With DFT-r2SCAN, we obtain for a neutral O vacancy defect in La2SiO4Se (space group #57) (site 8e at 0.23 0.58 0.03, O-rich) a defect formation energy (no ionic relaxation) of 6.21 eV and a change in net magnetisation of 0.0 Bohr magnetons.
With DFT-r2SCAN, we obtain for a neutral B vacancy defect in Sr6YAl(BO3)6 (space group #148) (B-rich) a defect formation energy (no ionic relaxation) of 10.75 eV and a change in net magnetisation of 1 Bohr magnetons.
With r2SCAN+rVV10, we obtain for a neutral Co vacancy in Th8Co3IrSe4 (space group R-3m) (Co-rich) a defect formation energy (no ionic relaxation) of 1.50 eV and a change in net magnetisation of 0.0 Bohr magnetons.
Calculations on a neutral Co vacancy defect in Mn2CoAl (space group #216) (Co-rich) with DFT-r2SCAN yield a defect formation energy (no ionic relaxation) of 1.60 eV and a change in net magnetisation of -2.8 Bohr magnetons.
With DFT-r2SCAN, we obtain for a neutral Ge vacancy defect in ZrVGe (space group #139) (Ge-rich) a defect formation energy (no ionic relaxation) of 4.10 eV and a change in net magnetisation of 0.0 Bohr magnetons.
With DFT-r2SCAN, we obtain for a neutral Al vacancy defect in Co2GaAl (space group #123) (Al-rich) (remark: ends as Co on Al's site beside a vacancy of Co) a defect formation energy (no ionic relaxation) of 3.01 eV and a change in net magnetisation of 1.5 Bohr magnetons.
With DFT-r2SCAN, we obtain for a neutral La vacancy in LaB2C2 (space group P4/mbm) (La-rich) a defect formation energy (no ionic relaxation) of 3.89 eV.
With DFT-r2SCAN, we obtain for a neutral Sr vacancy defect in PbSb2O6-type SrSb2O6 (space group #162) (Sr-rich) a defect formation energy (no ionic relaxation) of 13.37 eV and a change in net magnetisation of 2 Bohr magnetons.
Calculations on a neutral P vacancy defect in Ge3Si2O(PO4)6 (space group #163) (P-rich) with DFT-r2SCAN yield a defect formation energy (no ionic relaxation) of 16.19 eV and a change in net magnetisation of 1 Bohr magnetons.
With DFT-r2SCAN, we obtain for a neutral Bi vacancy defect in Sc5Bi3 (space group #62) (site 4c at 0.47 0.25 0.1, Bi-rich) a defect formation energy (no ionic relaxation) of 3.48 eV and a change in net magnetisation of 4.3 Bohr magnetons.
Calculations on a neutral Mn vacancy in MnCu7 (space group Fm-3m) (Mn-rich) with DFT-r2SCAN yield a defect formation energy (no ionic relaxation) of 1.13 eV and a change in net magnetisation of 4.4 Bohr magnetons.
With DFT-r2SCAN, we obtain for a neutral O vacancy in LuCuO3 (space group Pnma) (site 8d at 0.15 0.55 0.7, O-rich) a defect formation energy (no ionic relaxation) of 2.71 eV and a change in net magnetisation of 0.1 Bohr magnetons.